Computed values

Within hybrid DFT (HSE06), the gallium antimonide GaSb is found to have a volume of 28.9 Å³ per atom.

LaY₃Te₄F₄ (space group P2/m) was studied in hybrid DFT (HSE06), where its volume equals 25.3 Å³ per atom.

Within PET-MAD-S 1.6+D3(BJ) (machine-learned potential), Cs₂K₂OAt₂ (space group I4/mmm) is found to have a volume of 42.6 Å³ per atom.

Within DFT-PBEsol, the ruthenium zinc tin germanide Ru₄Zn₂SnGe (space group P4/mmm) is found to have a volume of 14.0 Å³ per atom.

Within DFT (LDA), Rb4SeTe (space group R-3m) (-1.2% biaxial strain in the (11-20) plane) is found to have a volume of 42.7 Å³ per atom.

the rubidium barium antimonide RbBaSb (space group P6₃/mmc) was studied in DFT-PBEsol, where its volume equals 38.7 Å³ per atom.

Within DFT-PBEsol, SnHg₃STe₃ (space group Pmm2) is found to have a volume of 26.5 Å³ per atom.

Within DFT-PBEsol, HfNb4 (space group C2/m) is found to have a volume of 18.2 Å³ per atom.

Within hybrid DFT (HSE06), Zn₂Y₂Cu₂As₃P (space group Cm) (biaxially strained by -1% in the (001) plane) is found to have a volume of 19.0 Å³ per atom.

the barium antimonide Ba₂Sb (space group Fm-3m) was studied in DFT-PBEsol, where its volume equals 44.5 Å³ per atom.

Fr2WOCl5 (space group I4mm) was studied in hybrid DFT (HSE06), where its volume equals 32.8 Å³ per atom.

Within DFT (r2SCAN), Cs₂Cd₂SPo₂ (space group C2/m) (+3% strain applied along the [001] axis) is found to have a volume of 40.5 Å³ per atom.